Calculated properties

Compound	Symmetry	System	Theory	Remark	Result
4H-carborundum	-	vanadium at the Si position neighboring F at the C position, 4H polytype, charge -1, spin 3/2, on the hexagonal site of Si and the quasi-cubic site of C, about Cs symmetry, nucleus: Si with 4 C at 1.84 to 1.91 Å, 3.08 Å from the atom with the most spin, mean of 2 alike	HSE06	-	net spin on the atom (in its Voronoi cell) 0.029 electrons; net s spin on the atom (in its PAW sphere) 0.004 electrons; net p spin on the atom (in its PAW sphere) 0.003 electrons; net d spin on the atom (in its PAW sphere) 0.004 electrons
polar orthorhombic hafnium(IV) oxide	Pca2₁	Y at the Hf position neighboring Ta at the Hf position, charge +1, spin 1/2, about C1 symmetry, nucleus: Hf with 7 O at 2.03 to 2.28 Å, 4.53 Å from the atom with the most spin	HSE06	the electron may be partly the host's own	net spin on the atom (in its Voronoi cell) 0.002 electrons; net p spin on the atom (in its PAW sphere) 0.001 electrons; net d spin on the atom (in its PAW sphere) -0.001 electrons